According to r²SCAN, ordered MgSi0.5Ge0.5O3 [No. 8] (remark: doubtful: it includes the strain energy of another functional's geometry) has an energy of mixing ΔE_mix (reference states: MgSiO3 and MgGeO3, both in space group C2/m) of 12.03 meV atom⁻¹.